Simulation summary

| formula | system | functional | remark | relative energy of the initial state (zero: separated neutral dangling bond and H$_2$ gas molecule) [eV] | TS energy referenced to the separated reactants, neutral dangling bond and gas-phase H$_2$ [eV] | asymptotic reaction energy (separated reactants to separated products) [eV] |
|---|---|---|---|---|---|---|
| a Si dangling bond (backed by two C and one O) near the interface of SiO2 on 3C-SiC(001) | 0.7 Å into the 3C-SiC from interface 1, total charge 0, reaction: Si• + H2 → Si-H + H | r²SCAN+rVV10 | one path at one site in one model; the same calculation in HSE06 missed its lab check | 0.14 | 0.83 | 0.86 |